Calculated properties

Task: estimate the HSE06 on r²SCAN geometries result for an O atom (bonded to 3 In and 1 Zn; 3.95 Å from the defect) at interstitial H (charge -1; as a hydroxyl; nearest metals Zn at 2.3 Å, In at 2.5 Å, Ga at 2.6 Å, In at 2.8 Å and In at 3.4 Å) in a-In–Ga–Zn–O with cation ratio In:Ga:Zn = 3:2:1 (remark: such values missed their lab check; a learned potential made the glass; it may ionize in a larger cell; metals trap two of the electrons, and in HSE06 such forms are almost never as stable as charge +1).
Answer: nuclear quadrupole coupling constant C_Q of ¹⁷O -2.03 MHz

Task: estimate the r2SCAN result for an ordered substitutional alloy with Mg occupying 1/8 of the Ga sites in gallium monoarsenide (GaAs) [F-43m] (Ga7MgAs8 (F-43m), uncharged cell, pure shear stress on (111) along [11-2], other stresses zero).
Answer: strain perpendicular to the slip plane at a shear strain of 1.4% 0.0 %, strain perpendicular to the slip plane at a shear strain of 3.5% 0.0 %, strain perpendicular to the slip plane at a shear strain of 7% -0.1 %, strain perpendicular to the slip plane at a shear strain of 10.5% -0.1 %, strain perpendicular to the slip plane at a shear strain of 14% -0.2 % and strain perpendicular to the slip plane at a shear strain of 17.5% -0.3 %

Task: estimate the RPBE//rev-vdW-DF2 result for the N2(a) → 2 N(a) step on an Al3Ta(110) slab with Al termination.
Answer: transition-state level on the energy profile, with the gas-phase reactant as zero 0.91 eV

Q: What does B2GP-PLYP-D3(BJ)//ωB97X-D3(BJ) give for the gas-phase dissociative ionization e⁻ + GeCl(NH2)2 → GeCl(NH2)⁺ + NH2 + 2 e⁻ (remark: not checked against measurements)?
A: The thermochemical threshold E_th(0 K) is 10.89 eV.

Q: What does B2GP-PLYP-D3(BJ)//ωB97X-D3(BJ) give for the gas-phase ion-pair formation e⁻ + SeH(OiPr) → SeH⁻ + OiPr⁺ (rearranged) + e⁻ (remark: not checked against measurements)?
A: The thermochemical threshold E_th(0 K) is 5.74 eV.

Task: estimate the r²SCAN+rVV10//rev-vdW-DF2 result for the surface step CH2CH2I* + O* → CH2ICH* + OH* on the (110) face of molybdenum (remark: the same calculation in rev-vdW-DF2 missed its lab check; only an estimate, as no saddle converged; a reactant or product has no intact minimum).
Answer: activation energy relative to the separately adsorbed reactants 0.64 eV

Q: What does r²SCAN+rVV10 give for the reaction Si-Si + HF → Si-F + H-Si of one molecule with one Si-Si bond in hydrogenated amorphous SiC with 42 atomic percent hydrogen (simulated as Si40C44H60) (mean from a sample of 3 typical bonds) (remark: this method missed its lab check on reaction energies; the glass is a bond-switching model; many such bonds gave no path; at some sites the attacked bond doesn't fully break)?
A: The energy of reaction from the separated gas molecule and glass, negative when energetically favored is -0.15 eV.

Task: estimate the LAK on r²SCAN geometries result for an O atom (bonded to 1 In and 2 Ga; 1.62 Å from the defect) at an O vacancy (charge +2; the missing O was bonded to 2 In and 1 Ga; nearest metals Ga at 1.9 Å, In at 2.4 Å, In at 2.6 Å, Ga at 3.5 Å and Ga at 3.5 Å) in amorphous InGaZnO4 cooled from the melt at 270 K/ps (remark: such values missed their lab check; a learned potential made the glass).
Answer: nuclear quadrupole coupling constant C_Q of ¹⁷O 3.91 MHz

Q: What does HSE06 on r²SCAN geometries give for an In atom (bonded to 6 O at 2.04 to 2.30 Å) in amorphous InGaO_x (In/Ga = 3/1) (defect-free quenched configuration #3) (remark: such values missed their lab check, which had only other elements; a learned potential made the glass)?
A: The ¹¹⁵In nuclear quadrupole coupling constant (C_Q) is 212 MHz.

Task: estimate the r2SCAN result for a Zn atom (neighbours O at 1.97, 1.99, 2.17 and 2.24 Å; H at 1.68 Å; nearest metal Zn at 2.83 Å; 1.68 Å from the defect) at interstitial H (charge -1; as H on metal; nearest metals Zn at 1.7 Å, In at 1.8 Å, Zn at 2.7 Å, Zn at 2.8 Å and Zn at 2.8 Å) in amorphous InZnO_x (In/Zn = 1/1) (remark: such values missed their lab check; a learned potential made the glass; usually not the lowest form at this charge).
Answer: ⁶⁷Zn NMR quadrupolar coupling parameter C_Q -21.1 MHz and asymmetry parameter η of the electric field gradient tensor 0.78

Task: estimate the LAK on r²SCAN geometries result for an O atom (bonded to 3 Ga; 3.30 Å from the defect) at an O vacancy holding one H (charge -1; as H on metal; the missing O was bonded to 3 Ga; nearest metals Ga at 1.3 Å, Ga at 1.6 Å, Ga at 2.6 Å, Ga at 3.5 Å and Ga at 3.5 Å) in amorphous Ga2O3 (remark: such values missed their lab check; a learned potential made the glass; metals trap two of the electrons, and in HSE06 such forms are almost never as stable as charge +1).
Answer: nuclear quadrupole coupling constant C_Q of ¹⁷O 5.38 MHz

Task: estimate the harmonic transition-state theory on rev-vdW-DF2 result for the elementary step CHCCH* + * → CHC* + CH* on Ru(10-11) (remark: this method missed its lab check on barriers; no saddle, as the path falls straight to the products).
Answer: log10 of the forward rate constant in s⁻¹ at 200 °C 5.1, log10 of the forward rate constant in s⁻¹ at 300 °C 6.5, log10 of the forward rate constant in s⁻¹ at 400 °C 7.5 and log10 of the reverse rate constant in s⁻¹ at 300 °C, per site at unit coverages -0.6

Task: estimate the ωB97M-V//ωB97X-D3(BJ) result for gaseous Cr(CO)4 (name: tetracarbonylchromium) (remark: far from the other functionals; a ground state's spin is unsure).
Answer: ionization energy (adiabatic) 6.25 eV

Q: What does CCSD(T)//ωB97X-D3(BJ) give for the gas-phase dissociative electron attachment e⁻ + TeO2F2 → TeO2F⁻ + F (remark: not checked against measurements)?
A: The thermochemical threshold E_th(0 K) is -0.76 eV.

Task: estimate the r2SCAN result for Ru solute at the Σ5(210)[001] STGB in fcc Cu (1 solute atom per 0.86 nm²) (remark: this method missed its lab check).
Answer: ΔE_seg for the most stable segregation site, bulk Cu substitutional reference (negative = attractive) -0.08 eV

Q: What does RPBE give for diffusion of the Sc self-interstitial along the coincidence interface of Al3Sc(111) with Ti-terminated TiN(111) (commensurate 1:4 interface supercell, rotated 0°, TiN strained -3.4%/-3.4%) (remark: the same calculation in r2SCAN missed its lab check; an idealized interface; a path might leave an antisite behind; may depend on the cell's width; the defect's lowest form includes an antisite, and might come apart)?
A: The minimum migration barrier over directions, relative to the bulk value is 0.12 eV and the migration barrier in the easiest direction minus the bulk's, plus the segregation energy is -0.36 eV.

Task: estimate the DD-r²SCAN result for an interstitial H atom (H_i) in alpha-aluminum(III) oxide [R-3c] (global-minimum configuration found for each charge state) (remark: not checked against measurements).
Answer: ΔV_rel (q = -1, E_F = E_V) 5.1 Å³, relaxation volume at charge -1, Fermi level at the bottom of the conduction band -3.0 Å³, dE_f/dε_∥ ((001) biaxial strain, tension positive, charge state -1, E_F = E_VBM) -378 meV/% and formation energy strain slope, uniaxial tension ∥ [100], q = -1, E_F − E_VBM = 0 -133 meV/%

Task: estimate the TASK on r²SCAN geometries result for Si (Fd-3m) with Ga on 3.12% of the Si sites (1.5×10²¹ cm⁻³) (periodic array of neutral dopants, at the undoped r2SCAN lattice, no spin-orbit coupling) (remark: not checked against measurements).
Answer: depth of E_F below the valence-band edge for rigid undoped-host bands with the same hole count 0.445 eV and rigid-band density of states at the Fermi level of the undoped host at the same hole concentration 5.7e+21 per eV per cm³

Task: estimate the r²SCAN+rVV10 result for Be-substituted rocksalt MgO (4 Be_Mg per 16-f.u. cell) ((001)-oriented film epitaxially constrained to the TiN lattice, one special quasirandom structure, space group P1) (remark: not checked against measurements).
Answer: O contribution to the valence band maximum 0.97, O contribution to the conduction band minimum 0.51, Mg contribution to the conduction band minimum 0.34 and Be contribution to the conduction band minimum 0.15

Task: estimate the HSE06+rVV10 on r²SCAN+rVV10 geometries result for single Pt atom on freestanding graphene with a divacancy whose 4 edge carbons each bind a single H (remark: not checked against measurements; the highest hop lies on one face, not in the crossing; a lower state that displaces an atom of the sheet isn't counted).
Answer: penetration barrier through the sheet from the most stable site 1.31 eV

Q: What does PW6B95-D3(BJ)//ωB97X-D3(BJ) give for an intermediate of the gas-phase oxidative addition RuH2(PF3)3 + H2 → RuH4(PF3)3 (singlet, with both the old and the new bonds) (remark: not checked against measurements)?
A: The ΔH(298 K) relative to separated reactants is -76.2 kJ/mol.

Q: What does r2SCAN give for an In atom (bonded to 6 O at 2.06 to 2.36 Å) in amorphous InGaO_x (In/Ga = 1/1) (defect-free quenched configuration #1) (remark: such values missed their lab check, which had only other elements; a learned potential made the glass)?
A: The ¹¹⁵In nuclear quadrupole coupling constant (C_Q) is -237 MHz and the asymmetry parameter η of the electric field gradient tensor is 0.10.

Q: What does PBEsol + Boltzmann transport with a constant mean free path give for Lu3Ni8Al [P6_3/mmc] (after r2SCAN structural relaxation) (remark: the same calculation in r2SCAN missed its lab check)?
A: The 1/(e·abs(mean R_H)) at 295 K is 1.66 ×10²² cm⁻³ and the 295 K Hall mobility per nm of MFP is 1.90 cm²/(V s).

Task: estimate the ωB97X-D3(BJ) result for gaseous Rh(O2CH) (name: (formato)rhodium).
Answer: charge on the Rh atom from Hirshfeld population analysis (HPA) 0.43 e, Hirshfeld charge on the formato ligand -0.43 e, spin population (Hirshfeld) of the rhodium atom 1.87 and Hirshfeld spin population on the formato ligand 0.13